Simulation summary

When a free-standing (101) film of 8 cation layers cut from tetragonal (P42/nmc) HfO2 (indexed on a 3.6 × 3.6 × 5.2 Å cell, with 4 × (O replaced by 2 F) on each face per 45 Å² cell) is calculated with LDA on r2SCAN+rVV10 geometries (remark: not checked against measurements; it may have no barrier to the lower form; only metastable), the surface energy σ (mean of both faces, relative to the crystal and free HF and H2O at 0 K) is -1.00 J/m^2, the energy above the monoclinic bulk (space group P21/c), with HF and H2O referenced to the free molecules at 0 K is -60.4 meV per cation, the total-energy change per oxygen atom of the bare film replaced by 2 F, with uptake of HF and release of H2O (exothermic if negative) is -1.727 eV and the unsigned vacuum potential jump ΔV_vac between opposite faces is 0.14 eV. We ran LDA on r2SCAN+rVV10 geometries on a free-standing (101) film of 8 cation layers cut from polar orthorhombic (Pca21) ZrO2 (polar axis c, with 1 × (OH⁻ added on the positive face and H⁺ added on the negative face) per 37 Å² cell) (remark: not checked against measurements) and found that its surface energy σ (mean of both faces, relative to the crystal and free H2O at 0 K) is 1.31 J/m^2, its E_rel w.r.t. monoclinic P21/c bulk and H2O(g) at 0 K is 418.2 meV per cation, its E(parent bulk) − E(monoclinic P21/c bulk) is 40.1 meV per cation and its H2O adsorption energy per pair of charges placed on the faces, relative to the clean slab (negative if exothermic) is -3.314 eV. We ran LDA on r2SCAN+rVV10 geometries on a free-standing (100) film of 8 cation layers cut from tetragonal (P42/nmc) Hf0.5Zr0.5O2 (indexed on a 3.6 × 3.6 × 5.2 Å cell, Hf and Zr in alternate planes, with 3 × (O replaced by 2 F) on each face per 37 Å² cell) (remark: not checked against measurements; it may have no barrier to the lower form; only metastable) and found that its surface energy σ (mean of both faces, relative to the crystal and free HF and H2O at 0 K) is -0.83 J/m^2, its energy above the monoclinic bulk (space group P21/c), with HF and H2O referenced to the free molecules at 0 K is -154.8 meV per cation and its unsigned vacuum potential jump ΔV_vac between opposite faces is 0.60 eV. We ran r2SCAN+rVV10//rev-vdW-DF2 on the (100) surface of Rh2Si [Pnma] (outer planes as cut: Si/Rh/Rh/Rh at depths of 0.0/0.3/1.1/1.3 Å, axes: 5.5 × 3.9 × 7.4 Å) (remark: not checked against measurements) and found that its surface energy σ is 2.81 J/m^2. When the (110) facet of CoSi [P213, No. 198] (outer planes as cut: Si/CoSi/Co/Co at depths of 0.0/0.6/1.2/1.5 Å) is calculated with rev-vdW-DF2 (remark: not checked against measurements), the surface energy σ is 2.20 J/m^2. We ran r2SCAN on r2SCAN+rVV10 geometries on a cubic MgO (110) slab model (rock salt, Fm-3m, 10 cation layers, no substrate) (+2% in-plane biaxial strain, unpassivated) (remark: not checked against measurements) and found that its surface energy σ (mean of both faces, relative to the equally strained crystal) is 2.45 J/m^2, its energy relative to the bulk rock salt (Fm-3m) phase without strain is 409.7 meV per cation, its energy of the equally strained crystal that it was cut from relative to the bulk rock salt (Fm-3m) phase without strain is 14.7 meV per cation and its unsigned vacuum potential jump ΔV_vac between opposite faces is 0.00 eV. When a free-standing (110) film of 4 cation layers cut from rutile (P42/mnm) SnO2 (2×1 cell, with 2 HCl taken up on each face per 43 Å² cell) is calculated with r2SCAN+rVV10 (remark: not checked against measurements), the surface energy σ (mean of both faces, relative to the crystal and free HCl at 0 K) is -0.17 J/m^2, the total energy referenced to the bulk P42/mnm rutile phase and isolated HCl molecules (T = 0 K) is -55.8 meV per cation and the E_ads per HCl on the clean slab (negative if exothermic) is -2.256 eV. We ran rev-vdW-DF2 on the (001) facet of AlCu [C2/m, No. 12] (outer planes as cut: AlCu/Al/Cu/Cu at depths of 0.0/0.1/1.3/1.4 Å, axes: 12.1 × 4.1 × 6.9 Å) (remark: not checked against measurements) and found that its surface energy σ (at mid-range chemical potentials) is 1.31 J/m^2, its surface energy σ (Al-poor limit) is 1.34 J/m^2 and its surface energy σ (Al-rich limit) is 1.28 J/m^2. We ran one-shot HSE06 on r2SCAN+rVV10 orbitals and geometries on free-standing GeO2 in the rutile structure (P42/mnm, (110) slab, thickness = 4 cation layers) (uncapped, lattice free to relax in plane, pre-relaxation areas) (remark: not checked against measurements) and found that its surface energy σ (mean of both faces) is 0.96 J/m^2 and its energy difference ΔE relative to the bulk tetragonal rutile (P42/mnm) phase is 268.6 meV per cation. We ran optB88-vdW//rev-vdW-DF2 on the (100) facet of Mo3Si [Pm-3n, No. 223] (outer planes as cut: Mo/Mo2Si/Mo/Mo2Si at depths of 0.0/1.2/2.4/3.7 Å) (remark: not checked against measurements) and found that its surface energy σ (at mid-range chemical potentials) is 3.03 J/m^2.